Formula & System & Theory & Remark & Result \\
\hline
Cl/Si(001)-(2×1) & band of the antisymmetric Ge-H stretch of GeH3 bonded to Ge (2 modes per cell) at the reacting site after the step GeH4(g) + Cl* → GeH3* + HCl(g) (at a surface Ge atom next to Si), simulation cell of 2.4 nm² & r²SCAN+rVV10 & the product may have lower forms & average length of the stretching bonds 1.522 Å; k$_∥$ (Cartesian, interatomic, along the bond) 16.4 eV/Å² \\
bare (0001) surface of α-Al$_2$O$_3$ & band of the C-H stretch of CH3 bonded to N (the 2nd highest in wavenumber of 3 such; 2 modes per cell) at the reacting site after the step SiMe3(NMe2) → SiMe3* + NMe2*, simulation cell of 1.4 nm² & PBEsol & the product may have lower forms & average length of the stretching bonds 1.115 Å \\
β-Si3N4(0001) with 6.0 NH2 and 6.0 NH per nm² & band of the antisymmetric N-H stretch of hydrogen-bonded NH2 bonded to Si (the lower in wavenumber of 2 such; 3 modes per cell) at the reacting site after the step N-MoF5* + N2H4 → N-MoF4(NHNH2)* + HF (earlier: MoF6 binds at N-H and loses F as HF; one surface proton had also moved), 1.5 nm² cell & r²SCAN+rVV10 & the product may have lower forms & average length of the stretching bonds 1.013 Å; k$_∥$ (Cartesian, interatomic, along the bond) 41.1 eV/Å²; hydrogen-bond length from H to F or N 2.17 Å \\
bare AlN(10-10) & band of the Mo-Cl stretch of Cl bonded to Mo (mixed with the motion of the slab's own bonds; one mode per cell) at the reacting site after the step MoO2Cl2 → MoO2Cl* + Cl*, 0.9 nm² cell & rev-vdW-DF2 & the product may have lower forms & average length of the stretching bonds 2.284 Å \\